Computed values

r2SCAN run on Sc2Mn5AlB2 (P4/mbm) finished: volume = 13.0 Å³ per atom
r2SCAN run on Rb2Cd2TeO6 (C2/m) finished: electron density of states mass = 0.38 m_e, effective density of conduction states at 300 K = 5.8e+18 per cm³, distance to the next conduction band = 3.31 eV, hole mass = 7.0 m_e, hole density of states mass = 13 m_e, effective density of valence states at 300 K = 1.2e+21 per cm³